Computed values

AgMgVO4 (I-4) was studied in DFT-r2SCAN, where its hole mass (in the ab plane) equals 10 m_e and its hole mass (along c) equals 6.0 m_e.
Nb3O7Cl (Pnma) was studied in DFT-r2SCAN, where its formation energy equals -2.76 eV per atom.
RhIr3Al4 (I4/mmm) was studied in DFT-r2SCAN, where its mean Bader charge (Rh) equals -1.70 e, its mean Bader charge (Ir) equals -2.44 e and its mean Bader charge (Al) equals 2.25 e.
Ba6Hf5S16 (I4/mmm) was studied in r2SCAN+rVV10, where its electron density of states mass equals 0.65 m_e, its effective density of conduction states at 300 K equals 1.3e+19 per cm³, its distance to the next conduction band equals 0.00 eV, its hole mass equals 1.5 m_e, its hole density of states mass equals 2.3 m_e and its effective density of valence states at 300 K equals 8.5e+19 per cm³.